crystal & symmetry & case & functional & result \\
\hline
orthorhombic CdCu2GeSe2Te2 (111) & Fmm2 & terminated by half a layer of Se, with Cu beneath and, on the other side, terminated by half a layer of Se, with Cd beneath & r2SCAN+rVV10 & average surface energy 0.62 J/m^2; isotropic part of the mean tensile surface stress 0.3 N/m \\
X2-O5SiY2 & C2/c & aluminum substituting for silicon & r2SCAN with HSE06 band edges & number of unpaired electrons per defect of charge +2 1; number of unpaired electrons per defect of charge +1 0.00; number of unpaired electrons per defect of charge 0 1; number of unpaired electrons per defect of charge -1 0.00 \\